DFT results

Ga4IrPd3Y2 (space group P-4m2, tetragonal), neutral Pd-site vacancy (4-fold site), 30-atom cell | DFT-r2SCAN | electronic DOS in a window of about ±0.4 eV centered on the Fermi energy 0.524 states/eV per atom
V4N2PAs (space group P-6m2), Cl substituting for N, 1 in 8 | DFT-r2SCAN | energy of substitution 2.45 eV
4H(a)-tantalum(IV) selenide | DFT (LDA) | electronic DOS in a window of about ±0.4 eV centered on the Fermi energy 0.661 states/eV per atom
NbTi (space group P4/nmm, tetragonal) | mBEEF | calculated energy gap 0.00 eV